Simulation summary

Formula, Symmetry, Theory, Result
Ag2W2O7, "P-1, #2", DFT (r2SCAN), depth of the self-trapped hole's level 0.57 eV; hole self-trapping energy 0.213 eV
ferroelectric LiTaO3, "R3c, #161", DFT (r2SCAN), depth of the self-trapped hole's level 2.25 eV; hole self-trapping energy 0.79 eV; depth of the level of a hole self-trapped on O 2.25 eV
double perovskite Ba2CaTeO6, -, r²SCAN+rVV10, depth of the self-trapped hole's level 1.66 eV; hole self-trapping energy 0.44 eV
Nd2O3, "P-3m1, #164", DFT (r2SCAN), depth of the self-trapped hole's level 1.41 eV; hole self-trapping energy 0.493 eV
2H-YCuO2, P63/mmc, DFT (r2SCAN), depth of the self-trapped hole's level 0.70 eV; hole self-trapping energy 0.19 eV
PbSb2O6-type SrSb2O6, "P-31m, #162", DFT (r2SCAN), depth of the self-trapped hole's level 2.09 eV; hole self-trapping energy 0.81 eV
Li3SbS4, "Pmn2_1, #31", DFT (r2SCAN), depth of the self-trapped hole's level 1.23 eV; hole self-trapping energy 0.28 eV
C4H6O3, "P2_1/c, #14", r²SCAN+rVV10, depth of the self-trapped hole's level 4.62 eV; hole self-trapping energy 1.181 eV
KPb2(CO3)2F, "P6_3/mmc, #194", r²SCAN+rVV10, depth of the self-trapped hole's level 2.12 eV; hole self-trapping energy 0.84 eV
AgSbSO2F6, "P2_1/c, #14", DFT (r2SCAN), depth of the self-trapped hole's level 1.90 eV; hole self-trapping energy 0.88 eV; hole hopping barrier 0.266 eV
Mg2ZnS3, "Fdd2, #43", DFT (r2SCAN), depth of the self-trapped hole's level 1.26 eV; hole self-trapping energy 0.08 eV
InVO4, "Cmcm, #63", DFT (r2SCAN), depth of the self-trapped hole's level 1.23 eV; hole self-trapping energy 0.33 eV
BaCa2I6, "P-31m, #162", r²SCAN+rVV10, depth of the self-trapped hole's level 1.71 eV; hole self-trapping energy 0.538 eV
6H-Ba4Ta2O9, "P6_3/m, #176", r²SCAN+rVV10, depth of the self-trapped hole's level 2.50 eV; hole self-trapping energy 0.95 eV; depth of the level of a hole self-trapped on O 2.50 eV
wolframite-type MgWO4, -, r²SCAN+rVV10, depth of the self-trapped hole's level 1.93 eV; hole self-trapping energy 0.69 eV; depth of the level of a hole self-trapped on O 1.93 eV
LaBN2, "P-1, #2", DFT (r2SCAN), depth of the self-trapped hole's level 0.61 eV; hole self-trapping energy 0.13 eV
K2Zn2O3, "P2_1/c, #14", DFT (r2SCAN), depth of the self-trapped hole's level 0.80 eV; hole self-trapping energy 0.17 eV
Ba2HfO4, "I4/mmm, #139", DFT (r2SCAN), depth of the self-trapped hole's level 1.42 eV; hole self-trapping energy 0.452 eV
Zn2AlO2N, "Cmc2_1, #36", DFT (r2SCAN), depth of the self-trapped hole's level 0.98 eV; hole self-trapping energy 0.303 eV
SrCaLaBiO6, "Pc, #7", DFT (r2SCAN), depth of the self-trapped hole's level 1.75 eV; hole self-trapping energy 0.608 eV
Sb2N5F11, "C2/c, #15", r²SCAN+rVV10, depth of the self-trapped hole's level 3.65 eV; hole self-trapping energy 1.094 eV
Ca4Al6O13, I-43m, DFT (r2SCAN), depth of the self-trapped hole's level 2.07 eV; hole self-trapping energy 1.006 eV
BaGeO3, "P2_12_12_1, #19", DFT (r2SCAN), depth of the self-trapped hole's level 2.24 eV; hole self-trapping energy 0.87 eV
Sr4(CN2)N2, "Pnma, #62", DFT (r2SCAN), depth of the self-trapped hole's level 0.66 eV; hole self-trapping energy 0.26 eV
InNbO4, "C2/m, #12", DFT (r2SCAN), depth of the self-trapped hole's level 1.76 eV; hole self-trapping energy 0.636 eV
Na6MgAl4Si13O36, "C2, #5", DFT (r2SCAN), depth of the self-trapped hole's level 2.68 eV; hole self-trapping energy 1.194 eV
Al17O21N3, P1, DFT (r2SCAN), depth of the self-trapped hole's level 2.59 eV; hole self-trapping energy 1.181 eV
Cs2Sn2O3, "Pnma, #62", DFT (r2SCAN), depth of the self-trapped hole's level 1.17 eV; hole self-trapping energy 0.437 eV
CaGa2O4, "P2_1/c, #14", DFT (r2SCAN), depth of the self-trapped hole's level 2.87 eV; hole self-trapping energy 1.221 eV
YBi15O24, "Pm, #6", DFT (r2SCAN), depth of the self-trapped hole's level 1.37 eV
Ruddlesden-Popper Sr2TiO4, I4/mmm, DFT (r2SCAN), depth of the self-trapped hole's level 1.65 eV; hole self-trapping energy 0.532 eV
MgS2O7, "P-1, #2", r²SCAN+rVV10, depth of the self-trapped hole's level 2.55 eV; hole self-trapping energy 1.02 eV